DFT results

GGA-PBEsol predicts that Ba1 Mg1 Na2 (No. 225) (lattice parameters set to BaCa2Mg values) has a computed band gap of 0.00 eV.